Relaxed structures from a DFT study of interstitial Ag at the Zn core of the 30° Shockley partial in ZnS (F-43m)

They can include metastable forms and reference structures, such as a clean host or a free molecule. Learned potentials proposed many of the starting structures, and made any amorphous part.

The defect in the perfect supercell (AgS288Zn288, charge -1), relaxed in r2SCAN:
577
Lattice="19.8046 -18.672 0 19.8046 18.672 0 0 0 15.2456" pbc="T T T"
Zn 22.004 -15.562 0
S 22.009 -13.226 0
S 15.444 -13.138 0
Zn 17.638 -12.405 0
Zn 24.207 -12.447 0
S 10.997 -10.075 0.001
S 17.624 -10.076 0
S 24.208 -10.115 0
Zn 13.204 -9.319 0
Zn 19.824 -9.32 0
Zn 26.411 -9.333 0.001
S 13.204 -6.985 0
S 19.816 -6.989 0
S 26.413 -7.003 0.001
Zn 8.797 -6.214 0.001
Zn 15.407 -6.219 0
Zn 22.018 -6.219 0
Zn 28.619 -6.2 0.001
S 8.8 -3.881 0.001
S 15.406 -3.886 0
S 22.012 -3.888 0
S 28.695 -3.883 0.001
Zn 4.399 -3.112 0.001
Zn 11.002 -3.11 0
Zn 17.608 -3.116 0
Zn 24.218 -3.113 -0.001
S 4.405 -0.778 0
S 11.002 -0.778 0
S 17.604 -0.783 0
Zn 6.601 0 0
Zn 13.204 -0.007 0
Zn 19.805 -0.006 -0.001
S 6.601 2.331 0
S 13.204 2.324 0
S 19.808 2.326 0
S 33.017 2.766 0.011
Zn 8.801 3.104 0
Zn 15.407 3.096 0
Zn 22.009 3.109 -0.001
S 8.8 5.433 0
S 15.408 5.425 0.001
S 22.007 5.443 0.001
Zn 11.004 6.204 0.001
Zn 17.608 6.207 0.002
Zn 24.207 6.224 -0.001
Zn 30.805 6.259 0.004
S 11.001 8.529 0.001
S 17.608 8.534 0.005
S 24.205 8.559 0.002
Zn 13.206 9.307 0.003
Zn 19.801 9.331 0.005
Zn 26.404 9.342 0
S 13.203 11.627 0
S 19.803 11.663 0.009
S 26.404 11.676 0.002
Zn 15.432 12.357 0.018
Zn 21.998 12.448 0.005
S 22.008 14.781 0.004
Zn 17.633 15.531 0.012
S 35.307 -4.019 0.058
Zn 33.111 -1.743 0.153
Zn 18.707 -15.559 1.905
S 18.715 -13.219 1.905
S 25.304 -13.231 1.906
Zn 14.302 -12.424 1.903
Zn 20.912 -12.447 1.907
S 14.305 -10.085 1.909
S 20.912 -10.111 1.906
S 27.498 -10.13 1.907
Zn 9.896 -9.316 1.908
Zn 16.508 -9.325 1.907
Zn 23.112 -9.334 1.907
S 9.898 -6.982 1.907
S 16.508 -6.991 1.907
S 23.112 -7.002 1.906
S 29.691 -7.043 1.906
Zn 31.904 -6.316 1.94
Zn 12.101 -6.217 1.907
Zn 18.711 -6.223 1.906
Zn 25.316 -6.221 1.903
S 5.502 -3.887 1.907
S 12.102 -3.883 1.906
S 18.708 -3.89 1.905
S 25.322 -3.89 1.9
Zn 7.699 -3.108 1.906
Zn 14.304 -3.114 1.906
Zn 20.911 -3.115 1.904
Zn 27.545 -3.118 1.87
S 1.108 -0.779 1.904
S 7.702 -0.775 1.906
S 14.304 -0.782 1.906
S 20.901 -0.782 1.905
S 27.452 -0.78 1.925
Zn 3.301 0 1.904
Zn 9.902 -0.003 1.906
Zn 16.505 -0.009 1.905
Zn 23.102 -0.002 1.902
Zn 29.642 0.042 1.926
Zn 36.336 -0.008 1.906
S 3.302 2.334 1.906
S 9.902 2.328 1.907
S 16.507 2.322 1.906
S 23.106 2.333 1.904
S 36.32 2.338 1.898
S 29.695 2.378 1.918
Zn 5.5 3.11 1.905
Zn 12.104 3.099 1.907
Zn 18.708 3.101 1.905
Zn 25.31 3.111 1.9
Zn 31.878 3.194 1.948
S 12.103 5.428 1.909
S 18.708 5.432 1.908
S 25.306 5.448 1.904
S 31.887 5.538 1.937
Zn 7.699 6.214 1.905
Zn 14.306 6.199 1.907
Zn 20.905 6.22 1.906
Zn 27.506 6.233 1.902
S 14.308 8.524 1.91
S 20.905 8.552 1.91
S 27.503 8.569 1.906
Zn 9.896 9.309 1.905
Zn 16.512 9.291 1.924
Zn 23.102 9.336 1.907
S 16.521 11.61 1.942
S 23.104 11.67 1.909
Zn 18.701 12.44 1.918
Zn 25.301 12.451 1.907
S 18.731 14.772 1.931
Zn 20.916 15.559 1.918
S 31.908 -4.022 2.016
Zn 34.154 -3.256 1.99
S 34.205 -0.845 2.053
S 19.81 -16.339 3.812
Zn 22.005 -15.561 3.812
S 15.399 -13.227 3.805
S 22.009 -13.226 3.814
Zn 17.599 -12.454 3.807
Zn 24.208 -12.448 3.813
S 10.99 -10.07 3.823
S 17.604 -10.116 3.81
S 24.208 -10.116 3.813
Zn 13.201 -9.323 3.814
Zn 19.805 -9.341 3.811
Zn 26.41 -9.336 3.812
S 13.202 -6.989 3.814
S 19.807 -7.006 3.811
S 26.407 -7.006 3.812
Zn 8.795 -6.212 3.812
Zn 15.405 -6.223 3.812
Zn 22.009 -6.228 3.81
Zn 28.615 -6.227 3.808
S 8.8 -3.88 3.812
S 15.404 -3.89 3.812
S 22.008 -3.895 3.808
S 28.59 -3.897 3.815
Zn 4.404 -3.109 3.815
Zn 11.001 -3.11 3.812
Zn 17.606 -3.118 3.81
Zn 24.215 -3.117 3.8
Zn 30.798 -3.138 3.832
S 4.406 -0.776 3.811
S 11.003 -0.778 3.811
S 17.603 -0.786 3.81
S 24.179 -0.782 3.816
S 30.789 -0.789 3.795
S 37.444 -0.787 3.823
Zn 0.018 -0.005 3.82
Zn 6.601 0.003 3.81
Zn 13.204 -0.007 3.811
Zn 19.803 -0.007 3.809
Zn 26.376 -0.001 3.82
Zn 32.992 -0.009 3.812
S 6.602 2.335 3.812
S 13.205 2.324 3.813
S 19.806 2.325 3.811
S 26.395 2.339 3.813
S 32.994 2.338 3.809
Zn 8.802 3.108 3.812
Zn 15.407 3.096 3.812
Zn 22.006 3.108 3.808
Zn 28.593 3.135 3.817
Zn 35.198 3.101 3.797
S 8.802 5.439 3.812
S 15.408 5.425 3.814
S 22.005 5.442 3.811
S 28.593 5.471 3.819
Zn 11.004 6.211 3.814
Zn 17.61 6.2 3.818
Zn 24.204 6.225 3.807
Zn 30.787 6.273 3.834
S 11.004 8.538 3.814
S 17.615 8.527 3.829
S 24.203 8.56 3.812
Zn 13.215 9.29 3.826
Zn 19.806 9.329 3.818
Zn 26.401 9.343 3.81
S 13.226 11.609 3.841
S 19.81 11.66 3.824
S 26.403 11.677 3.812
Zn 15.424 12.389 3.849
Zn 22.004 12.447 3.817
S 22.017 14.78 3.823
Zn 17.624 15.553 3.833
S 35.258 -3.962 3.898
Zn 18.695 -15.569 5.714
S 18.701 -13.23 5.715
S 25.309 -13.226 5.718
Zn 14.298 -12.452 5.711
Zn 20.9 -12.453 5.717
S 14.299 -10.113 5.716
S 20.904 -10.118 5.717
S 27.511 -10.116 5.718
Zn 9.887 -9.31 5.724
Zn 16.501 -9.342 5.715
Zn 23.106 -9.339 5.717
S 9.895 -6.979 5.72
S 16.503 -7.006 5.716
S 23.106 -7.006 5.717
S 29.713 -7.007 5.718
Zn 12.1 -6.218 5.719
Zn 18.704 -6.232 5.716
Zn 25.309 -6.226 5.716
Zn 31.92 -6.232 5.72
S 5.504 -3.886 5.721
S 12.102 -3.885 5.718
S 18.703 -3.898 5.715
S 25.296 -3.893 5.716
S 31.916 -3.901 5.734
Zn 7.7 -3.104 5.717
Zn 14.304 -3.116 5.718
Zn 20.905 -3.12 5.712
Zn 27.499 -3.113 5.713
S 1.118 -0.782 5.724
S 7.705 -0.772 5.715
S 14.302 -0.784 5.717
S 20.893 -0.787 5.717
S 27.493 -0.777 5.713
S 34.106 -0.788 5.721
Zn 3.309 0.001 5.72
Zn 9.904 0.001 5.716
Zn 16.504 -0.012 5.716
Zn 23.091 -0.003 5.719
Zn 29.701 -0.004 5.698
Zn 36.304 -0.014 5.708
S 3.304 2.335 5.718
S 9.904 2.332 5.718
S 16.507 2.318 5.716
S 23.097 2.332 5.716
S 29.696 2.338 5.71
S 36.302 2.328 5.71
Zn 5.502 3.114 5.718
Zn 12.105 3.104 5.718
Zn 18.707 3.098 5.718
Zn 25.297 3.116 5.713
Zn 31.899 3.117 5.708
S 12.106 5.433 5.72
S 18.71 5.428 5.723
S 25.295 5.452 5.717
S 31.897 5.458 5.716
Zn 7.705 6.225 5.718
Zn 14.311 6.199 5.723
Zn 20.905 6.219 5.718
Zn 27.492 6.238 5.719
S 14.317 8.524 5.731
S 20.907 8.551 5.723
S 27.496 8.573 5.72
Zn 9.91 9.335 5.717
Zn 16.515 9.307 5.735
Zn 23.103 9.337 5.718
S 23.107 11.669 5.723
Zn 18.713 12.439 5.734
Zn 25.302 12.454 5.718
S 18.722 14.77 5.743
Zn 20.913 15.556 5.729
Zn 34.116 -3.121 5.755
S 16.526 11.633 5.756
S 19.802 -16.341 7.622
Zn 22 -15.563 7.622
S 15.397 -13.228 7.62
S 22.004 -13.228 7.622
Zn 17.598 -12.456 7.621
Zn 24.204 -12.449 7.622
S 10.992 -10.096 7.619
S 17.601 -10.119 7.622
S 24.208 -10.116 7.622
Zn 13.198 -9.335 7.62
Zn 19.802 -9.343 7.622
Zn 26.411 -9.335 7.623
S 13.2 -6.999 7.622
S 19.803 -7.008 7.622
S 26.409 -7.003 7.622
Zn 8.792 -6.205 7.622
Zn 15.403 -6.229 7.622
Zn 22.005 -6.23 7.621
Zn 28.614 -6.22 7.623
S 8.8 -3.875 7.623
S 15.403 -3.895 7.622
S 21.996 -3.896 7.62
S 28.601 -3.888 7.619
Zn 4.401 -3.111 7.628
Zn 11.002 -3.108 7.623
Zn 17.606 -3.123 7.622
Zn 24.195 -3.113 7.617
Zn 30.809 -3.11 7.617
S 4.414 -0.777 7.622
S 11.003 -0.776 7.622
S 17.598 -0.79 7.622
S 24.194 -0.779 7.618
S 30.793 -0.774 7.61
S 37.414 -0.783 7.618
Zn 6.608 0.005 7.622
Zn 13.204 -0.006 7.622
Zn 19.796 -0.011 7.621
Zn 26.398 0.003 7.614
Zn 32.998 -0.004 7.599
S 6.606 2.337 7.622
S 13.206 2.325 7.623
S 19.803 2.321 7.623
S 26.394 2.339 7.617
S 32.995 2.339 7.614
Zn 8.805 3.113 7.623
Zn 15.41 3.092 7.623
Zn 22 3.109 7.621
Zn 28.598 3.115 7.612
Zn 35.2 3.102 7.619
S 8.806 5.445 7.623
S 15.415 5.42 7.625
S 22.001 5.442 7.625
S 28.595 5.455 7.617
Zn 11.008 6.221 7.624
Zn 17.612 6.207 7.63
Zn 24.197 6.228 7.621
Zn 30.794 6.239 7.612
S 17.617 8.536 7.639
S 11.008 8.552 7.624
S 24.2 8.561 7.625
Zn 13.212 9.327 7.626
Zn 19.81 9.329 7.632
Zn 26.395 9.349 7.622
S 13.213 11.655 7.627
S 19.814 11.66 7.639
S 26.401 11.681 7.625
Zn 15.412 12.44 7.644
Zn 22.008 12.446 7.631
S 22.012 14.778 7.636
Zn 17.606 15.553 7.641
Zn 19.803 18.666 7.621
S 35.216 -3.902 7.664
Zn 18.696 -15.567 9.53
S 18.701 -13.229 9.528
S 25.309 -13.226 9.527
Zn 20.9 -12.453 9.528
Zn 14.298 -12.445 9.527
S 14.3 -10.108 9.526
S 20.904 -10.118 9.527
S 27.51 -10.116 9.528
Zn 9.888 -9.308 9.514
Zn 16.502 -9.339 9.528
Zn 23.105 -9.339 9.527
S 9.895 -6.977 9.524
S 16.503 -7.004 9.528
S 23.104 -7.007 9.527
S 29.71 -7.006 9.529
Zn 12.101 -6.217 9.525
Zn 18.706 -6.231 9.528
Zn 25.307 -6.227 9.528
Zn 31.916 -6.229 9.535
S 5.505 -3.886 9.532
S 12.102 -3.884 9.527
S 18.704 -3.897 9.529
S 25.288 -3.894 9.521
S 31.913 -3.898 9.501
Zn 7.7 -3.104 9.53
Zn 14.305 -3.116 9.527
Zn 20.907 -3.12 9.531
Zn 27.486 -3.111 9.518
S 1.12 -0.782 9.517
S 7.705 -0.772 9.53
S 14.303 -0.784 9.528
S 20.892 -0.787 9.525
S 27.491 -0.775 9.515
S 34.11 -0.786 9.476
Zn 3.311 0 9.524
Zn 9.904 0 9.529
Zn 16.504 -0.012 9.529
Zn 23.089 -0.003 9.518
Zn 29.699 0 9.521
Zn 36.307 -0.009 9.529
S 3.305 2.334 9.526
S 9.904 2.332 9.528
S 16.507 2.319 9.53
S 23.098 2.332 9.525
S 29.694 2.342 9.515
S 36.301 2.332 9.529
Zn 5.502 3.114 9.527
Zn 12.106 3.104 9.528
Zn 18.708 3.098 9.53
Zn 25.297 3.117 9.521
Zn 31.891 3.136 9.508
S 12.107 5.433 9.527
S 18.711 5.428 9.533
S 25.296 5.452 9.525
S 31.894 5.473 9.514
Zn 7.705 6.224 9.528
Zn 14.312 6.2 9.526
Zn 20.907 6.218 9.533
Zn 27.492 6.239 9.515
S 14.318 8.525 9.52
S 20.91 8.55 9.537
S 27.497 8.574 9.524
Zn 9.91 9.335 9.532
Zn 16.51 9.329 9.538
Zn 23.105 9.336 9.534
S 16.511 11.658 9.548
S 23.109 11.668 9.536
Zn 18.704 12.446 9.54
Zn 25.303 12.453 9.533
Zn 20.895 15.556 9.538
Zn 34.12 -3.125 9.588
S 18.7 14.777 9.551
Zn 33.002 0.029 11.349
S 19.813 -16.337 11.431
Zn 22.007 -15.56 11.431
S 15.399 -13.214 11.434
S 22.01 -13.226 11.431
Zn 17.601 -12.447 11.435
Zn 24.208 -12.449 11.432
S 10.99 -10.061 11.418
S 17.605 -10.11 11.433
S 24.206 -10.117 11.432
Zn 13.202 -9.32 11.429
Zn 19.807 -9.338 11.434
Zn 26.408 -9.337 11.433
S 13.203 -6.986 11.431
S 19.807 -7.004 11.434
S 26.402 -7.008 11.432
Zn 8.797 -6.213 11.435
Zn 15.406 -6.221 11.432
Zn 22.01 -6.227 11.435
Zn 28.61 -6.227 11.438
S 8.801 -3.88 11.435
S 15.405 -3.888 11.433
S 22.008 -3.895 11.436
S 28.567 -3.896 11.418
Zn 4.401 -3.11 11.436
Zn 11.002 -3.11 11.434
Zn 17.607 -3.118 11.434
Zn 24.215 -3.117 11.442
Zn 30.769 -3.132 11.378
S 4.405 -0.777 11.434
S 11.003 -0.778 11.434
S 17.604 -0.785 11.434
S 24.174 -0.783 11.422
S 30.793 -0.781 11.42
S 37.453 -0.784 11.407
Zn 0.024 -0.005 11.421
Zn 6.601 0.002 11.435
Zn 13.204 -0.006 11.434
Zn 19.804 -0.008 11.434
Zn 26.367 0.001 11.405
S 6.602 2.334 11.433
S 13.205 2.325 11.433
S 19.807 2.324 11.436
S 26.395 2.34 11.422
S 32.983 2.38 11.415
Zn 8.802 3.107 11.433
Zn 15.407 3.097 11.435
Zn 22.007 3.107 11.435
Zn 28.592 3.14 11.41
Zn 35.197 3.116 11.436
S 8.802 5.437 11.433
S 15.409 5.426 11.435
S 22.007 5.441 11.438
S 28.593 5.475 11.417
Zn 11.004 6.21 11.433
Zn 17.609 6.206 11.435
Zn 24.206 6.224 11.437
Zn 30.782 6.285 11.396
S 11.005 8.537 11.433
S 17.614 8.533 11.435
S 24.205 8.559 11.439
Zn 13.217 9.292 11.424
Zn 19.806 9.331 11.44
Zn 26.403 9.342 11.435
S 13.226 11.607 11.407
S 19.809 11.661 11.443
S 26.405 11.677 11.437
Zn 22.002 12.446 11.44
S 22.012 14.779 11.436
S 35.174 -3.891 11.518
Zn 15.403 12.462 11.451
Zn 17.563 15.551 11.456
S 34.222 -0.746 13.131
S 31.822 -4.067 13.191
Zn 18.719 -15.543 13.337
S 18.72 -13.207 13.338
S 25.301 -13.234 13.339
Zn 14.309 -12.417 13.341
Zn 20.917 -12.441 13.337
S 14.307 -10.079 13.336
S 20.914 -10.107 13.338
S 27.491 -10.138 13.339
Zn 9.897 -9.316 13.338
Zn 16.511 -9.322 13.338
Zn 23.114 -9.333 13.339
S 29.67 -7.061 13.341
S 9.899 -6.982 13.34
S 16.509 -6.989 13.338
S 23.112 -7.001 13.339
Zn 31.885 -6.348 13.301
Zn 12.102 -6.216 13.339
Zn 18.712 -6.222 13.339
Zn 25.316 -6.221 13.343
S 5.502 -3.888 13.342
S 12.103 -3.883 13.34
S 18.708 -3.889 13.34
S 25.32 -3.891 13.344
Zn 7.699 -3.108 13.341
Zn 14.305 -3.114 13.339
Zn 20.911 -3.115 13.341
S 1.109 -0.779 13.339
S 7.702 -0.776 13.34
S 14.304 -0.782 13.339
S 20.901 -0.782 13.339
S 27.434 -0.782 13.303
Zn 3.302 -0.001 13.341
Zn 9.902 -0.003 13.34
Zn 16.506 -0.009 13.34
Zn 23.103 -0.003 13.339
Zn 29.613 0.034 13.284
Zn 36.358 0.037 13.303
S 3.301 2.333 13.339
S 9.902 2.328 13.339
S 16.507 2.322 13.34
S 23.107 2.332 13.339
S 29.697 2.385 13.307
S 36.328 2.372 13.338
Zn 5.498 3.107 13.34
Zn 12.104 3.1 13.339
Zn 18.708 3.101 13.341
Zn 25.311 3.111 13.337
Zn 31.882 3.25 13.297
S 12.104 5.428 13.339
S 18.709 5.432 13.342
S 25.307 5.448 13.34
S 31.884 5.571 13.301
Zn 7.697 6.208 13.34
Zn 14.306 6.201 13.342
Zn 20.906 6.22 13.343
Zn 27.507 6.234 13.338
S 14.307 8.525 13.341
S 20.906 8.552 13.346
S 27.504 8.57 13.34
Zn 9.888 9.295 13.342
Zn 16.508 9.305 13.337
Zn 23.103 9.336 13.344
S 16.515 11.625 13.334
S 23.105 11.669 13.346
Zn 18.698 12.441 13.348
Zn 25.302 12.451 13.343
S 18.72 14.772 13.337
Zn 20.907 15.558 13.339
Zn 27.544 -3.121 13.373
Zn 33.963 -3.136 13.51
Ag 32.559 0.553 14.514
S 19.81 -16.34 15.244
Zn 31.048 -3.119 15.204
S 24.196 -0.778 15.244
S 37.414 -0.792 15.231
S 30.54 -0.744 15.228
Zn 26.406 -0.003 15.242
S 26.41 2.337 15.241
Zn 28.614 3.122 15.236
Zn 35.266 3.19 15.244
S 28.607 5.464 15.243
Zn 19.798 18.664 15.244
